DFT results

Compound	Space group	System	Functional	¹⁴N NQCC [MHz]	Voronoi atomic spin population ρ [electrons]
β-Si3N4	P63/m	Cr on Si's site, charge +1, spin 1/2, about Cs symmetry, nucleus: N with 2 Si at 1.76 to 1.77 Å and 1 Cr at 1.77 Å, 1.77 Å from the atom with the most spin, mean of 3 alike	r2SCAN on HSE06 geometries	-0.55	-0.051